Calculated properties

r2SCAN+rVV10//rev-vdW-DF2 gives the reaction Ru(acac)3* → Ru(acac)2* + acac* on Ru(0001) precovered with 3.8 NH per nm² (1.59 nm² cell, acac: acetylacetonate) (remark: the same calculation in rev-vdW-DF2 missed its lab check on clean surfaces' barriers; the barrier may be too high, as the path starts above the reactants' lowest state; DFT didn't follow the whole path; the clean surface's value is doubtful) a change in apparent activation energy relative to the clean surface, both measured from the gas phase of 1.26 eV.